Calculated properties

aqueous species Sr(H3SiO4)(H2O)6⁺, dodecahedral, singlet, ligand bound by 1 O and 1 OH, protonated at O ×2 and coordinated O; ligand, in any protonation state: silicate by B3LYP-D4/C-PCM with 12 explicit outer waters => mean bond length from Sr to the ligand's OH 2.604 Å, Sr–O(ligand) distance (mean) 2.653 Å, ⟨r(Sr–OH2)⟩ 2.658 Å, total number of HBs donated to the outer solvating waters 12, number of hydrogen bonds donated to the solute by outer-shell water molecules 5